Computed values

crystal  system  theory  remark  log10 of the reactive sticking probability at 300 °C, assuming no blocking by the layer
breakdown of HCOOH* into HCO* and OH* on an Ru(10-15) surface carrying a preadsorbed O layer of 8.9 atoms per nm²  supercell area of 1.35 nm²  harmonic transition-state theory on RPBE//rev-vdW-DF2  the barrier may be too high, as the path starts above the reactants' lowest state; the layer rearranges into a higher form than its reference, and a lower one may exist; the search may have missed a lower arrangement of the layer; any barrier to entering the layer is left out  -16.2